Simulation summary

According to r2SCAN, rhombohedral Ga2ZnSc5 (space group #166) has a highest magnetic moment on any atom of 0.60 Bohr magnetons, a Js of 0.19 T, an absolute spin polarisation at the Fermi level of 40 % and an energy by which FM order is favored over the best competing order of 7.4 meV per magnetic atom.
According to r2SCAN, VAl (space group Cmmm) has a highest magnetic moment on any atom of 1.55 Bohr magnetons, a Js of 0.00 T, an absolute spin polarisation at the Fermi level of 0.0 % and an energy by which FM order is favored over the best competing order of -58 meV per magnetic atom.
According to r²SCAN+rVV10, CsPdF6 (space group R-3) has a highest magnetic moment on any atom of 0.35 Bohr magnetons, a Js of 0.09 T, an absolute spin polarisation at the Fermi level of 100 % and an energy by which FM order is favored over the best competing order of 22 meV per magnetic atom.
According to r²SCAN+U, trigonal PdMnF6 (space group #163) has a highest magnetic moment on any atom of 3.95 Bohr magnetons, a Js of 0.00 T and an energy by which FM order is favored over the best competing order of -21 meV per magnetic atom.
According to r2SCAN, cubic Co3MnN (space group #221) has a highest magnetic moment on any atom of 3.88 Bohr magnetons, a Js of 1.87 T and an absolute spin polarisation at the Fermi level of 15 %.
According to PBE, VOBr2 (space group Imm2) has a highest magnetic moment on any atom of 0.64 Bohr magnetons, a Js of 0.00 T and an energy by which FM order is favored over the best competing order of -15 meV per magnetic atom.
According to r2SCAN, GdLuPb (space group P63/mmc) has a highest magnetic moment on any atom of 7.46 Bohr magnetons, a Js of 1.21 T, an absolute spin polarisation at the Fermi level of 30 % and an energy by which FM order is favored over the best competing order of 146 meV per magnetic atom.
According to r²SCAN+rVV10, triclinic TiMn2O6 (space group #1) has a highest magnetic moment on any atom of 2.49 Bohr magnetons, a Js of 0.39 T and an energy by which FM order is favored over the best competing order of -25 meV per magnetic atom.